Simulation summary

| crystal | symmetry | case | functional | remark | work function [eV] |
|---|---|---|---|---|---|
| Hf5NbIn2 intermetallic | I4/mmm, no. 139 | (1 0 0) face, 4.3 Å thick layer | DFT (PBEsol) | - | 4.11 |
| CaIrP | - | (100) film, about 8 Å thick (on the ordered crystal's own axes), with La for the outermost Ca | vdW-DF-C09 | - | 2.68 |
| LaNiCuGa intermetallic | R3m, no. 160 | (11-20) face, 10.5 Å thick layer | HSE12s | - | 3.42 |
| titanium niobium germanide TiNbGe | I4/mmm, no. 139 | (0 0 1) face, 14.2 Å thick layer | DFT (PBEsol) | - | 3.68 |
| MgIn6Sn2 intermetallic | P-3m1, no. 164 | (10-11) face, 8.2 Å thick layer | hybrid DFT (HSE06) | - | 3.94 |
| platinum nickel boride PtNi2B | Cmcm, no. 63 | (0 1 0) face, 8.3 Å thick layer | DFT (LDA) | - | 5.33 |
| Ta2AuAl intermetallic | I4/mmm, no. 139 | (1 0 0) face, 7.8 Å thick layer | r²SCAN+SOC | - | 4.18 |
| ordered Mg0.75Zn0.25Ga | Immm, no. 71 | (1 0 0) face, 4.5 Å thick layer | r²SCAN+SOC | - | 3.44 |
| zirconium tantalum silicide Zr3TaSi2 | Fmm2, no. 42 | (1 1 0) face, 4.5 Å thick layer | hybrid DFT (HSE06) | - | 3.65 |
| WCo3 | I4/mmm | (100) surface, 8.9 Å film | DFT (r2SCAN) | doubtful | 4.54 |
| SrPdNiGa5 intermetallic | Imm2, no. 44 | (0 1 0) face, 10.7 Å thick layer | DFT (r2SCAN) | - | 3.95 |
| scandium manganese arsenide Sc6MnAs2 | - | film, in (10-10) orientation,, approximately 12 Å thick, indexed in the ordered unit cell, with Hf on the outermost Sc sites | HSE03 | doubtful | 3.47 |
| Ti2GaC MAX phase | P63/mmc, no. 194 | (11-20) face, 7.6 Å thick layer | MGGAC | - | 3.14 |
| cesium sodium manganese hydride Cs2NaMnH6 | P-3m1, no. 164 | (11-20) face, 9.3 Å thick layer | DFT (PBEsol) | - | 1.93 |
| IrCuZnGa intermetallic | - | film, in (100) orientation,, around 10 Å in thickness | DFT (LDA) | - | 4.57 |
| titanium ruthenium cobalt germanide TiRuCoGe | F-43m, no. 216 | (1 1 0) face, 6.3 Å thick layer | hybrid DFT (HSE06) | doubtful | 4.12 |
| iron aluminum silicide Fe2AlSi | P4/mmm, no. 123 | (1 1 0) face, 15.7 Å thick layer | DFT (PBEsol) | - | 4.87 |
| Ge2 Sn1 Te6 | C2/c, no. 15 | (0 1 0) face, 12.3 Å thick layer | DFT (PBEsol) | - | 4.32 |
| BaMgAgGa | R3m | (11-20) surface, 4.7 Å film | HSE03+SOC | - | 3.04 |
| YAu6Al intermetallic | C2/m, no. 12 | (0 1 0) face, 4.3 Å thick layer | DFT (r2SCAN) | - | 4.63 |
| scandium manganese carbide Sc3MnC3 | Cmcm, no. 63 | (0 0 1) face, 7.0 Å thick layer | DFT (r2SCAN) | - | 3.60 |
| Pd3Cu intermetallic | - | film, in (0001) orientation,, approximately 9 Å thick, with Au on the outermost Cu sites | DFT (PBEsol) | - | 5.41 |
| CaGa2Al2 intermetallic | P4/nmm, no. 129 | (1 0 0) face, 8.6 Å thick layer | DFT (PBEsol) | - | 3.99 |
| nickel aluminum phosphide NiAlP | F-43m, no. 216 | (1 1 0) face, 11.5 Å thick layer | DFT (r2SCAN) | - | 4.40 |